GGA-PBE predicts that ordered Ga<sub>0.5</sub>Al<sub>0.5</sub>N (#31) (ε = +2.4% along [100], all other strain components zero) has a hole effective mass (harmonic mean over directions) of 0.578 m_0, a strain energy of 6.635 meV/atom and a longitudinal stress in uniaxial tension (+) or compression (−) of 7.932 GPa.